When O3Sc2 (Ia-3) is measured, the electronic permittivity is 3.96 (square of refractive index). When O3Sc2 (phase not stated) is measured, the refractive index is 1.994 (at 589 nm, only one index listed). With PBEsol, we obtain for B-type O3Sc2 (C2/m, monoclinic) a minimum optical phonon frequency ω_min at the Γ point (imaginary modes negative) of 115.5 cm⁻¹, a ⟨ε∞⟩ of 5.067 and a zero-frequency electronic refractive index (directional average) of 2.251.